DFT results

According to HSE06, LaAsTe in Pnma has a net magnetic moment μ of 0.00 μB/atom.
According to r2SCAN+rVV10, Zn₃Tl₂F₈ in C2/m has a net magnetic moment μ of 0.00 μB/atom.